Computed values

I-42d CuInSe2(101) on I-42d AgGaSe2(101) by r2SCAN+rVV10 with HSE06 band edges (remark: not checked against measurements) → valence band offset of CuInSe2 with respect to AgGaSe2 0.34 eV, conduction band offset of CuInSe2 with respect to AgGaSe2 -0.31 eV
P6222 NbGe2(10-10) on Fm-3m ScSb(100) by r2SCAN+rVV10 → work of separation W_sep 1.55 J m⁻², smallest cross-interface atomic separation 2.88 Å, V_CPD -0.47 eV
Al_Si at the Er3Si5(0001)/Si(111) interface, at a coverage of 1.3 × 10¹⁴ atoms cm⁻² by hybrid DFT (HSE06) (remark: an idealized interface; the same calculation in r2SCAN failed its lab check) → n-type SBH 0.45 eV, p-type Schottky barrier height 0.70 eV
CoSi2/InAlAs2(110) contact by r2SCAN with HSE06 band edges (remark: this method failed a lab check: a barrier's change between two contacts on one III–V crystal; this method failed a lab check: a barrier's change between two nitrides or other such compounds on Si or Ge) → Schottky barrier to the conduction band 0.46 eV, Schottky barrier to the valence band 0.90 eV
BiO2(100) [C2/c] deposited on LaInO3(110) [Pnma] by r2SCAN+rVV10 → work of separation W_sep 1.03 J m⁻², smallest cross-interface atomic separation 2.31 Å, interfacial dipole shift 0.63 eV
GdNbO4(010) [C2/c]/TiO2(100) [P42/mnm] heterojunction by r2SCAN+rVV10 with HSE06 band edges (remark: 4f levels left out) → valence band offset of GdNbO4 with respect to TiO2 -0.50 eV, conduction band offset of GdNbO4 with respect to TiO2 1.31 eV
AlGaAs2(112) [P-4m2] [zincblende (110)]/CdSiAs2(110) [I-42d] heterojunction, lattice match 3 by r2SCAN+rVV10 with HSE06 band edges (remark: not checked against measurements) → valence band offset of AlGaAs2 with respect to CdSiAs2 -0.08 eV, conduction band offset of AlGaAs2 with respect to CdSiAs2 0.22 eV
YSi2(001) [I41/amd] deposited on ZnSe(100) [F-43m] by r2SCAN+rVV10 (remark: this method failed a lab check: work of separation) → work of separation W_sep 1.43 J m⁻²
Fddd InOF(011) on C2/c Y2GeO5(10-1) by r2SCAN+rVV10 → work of separation W_sep 1.38 J m⁻², smallest cross-interface atomic separation 2.11 Å, interfacial dipole shift -0.24 eV
B_Ge at the Y3Ge5(0001)/Ge(111) interface, at a coverage of 1.2 × 10¹⁴ atoms cm⁻² by hybrid DFT (HSE06) (remark: a coarse k-mesh; an idealized interface; the same calculation in r2SCAN failed its lab check) → change in n-type Schottky barrier height (doped − undoped) 0.42 eV
monolayer MoxW1−xS2 (x = 0.25) stacked on monolayer WSTe by r2SCAN+rVV10 with HSE06 band edges → conduction band offset of Mo0.25W0.75S2 with respect to WSTe -0.896 eV
BaSrTi2O6(110) [I4mm] [perovskite (100)]/Ba2NF(10-14) [R-3m] heterojunction by r2SCAN+rVV10 with HSE06 band edges → valence band offset of BaSrTi2O6 with respect to Ba2NF -1.99 eV, conduction band offset of BaSrTi2O6 with respect to Ba2NF -0.52 eV
fluorine in aluminum at 800 K by DFT (r2SCAN) → Gibbs free energy of grain boundary segregation -0.793 eV, solute segregation energy at the strongest trapping site -0.688 eV, volume change per dissolved impurity atom 4.626 Å3
Cs2PtCl6(100) [Fm-3m] deposited on Ca2ZnN2(001) [I4/mmm] by r2SCAN+rVV10 → work of separation W_sep 0.32 J m⁻², smallest cross-interface atomic separation 2.97 Å, interfacial dipole shift 1.56 eV
Pd(111) on Al-ended V2AlC(0001) (211 MAX structure) by r2SCAN+rVV10 (remark: this method failed its lab check) → work of separation W_sep 4.96 J m⁻², W_adh (upper limit 2 × metal surface energy) 3.78 J m⁻², Young's contact angle 0 degrees
Ga2O3(100) [C2/m] deposited on AlInAs2(001) [P-4m2] [zincblende (100)] by r2SCAN+rVV10 → work of separation W_sep 0.57 J m⁻², smallest cross-interface atomic separation 2.30 Å, interfacial dipole shift -0.10 eV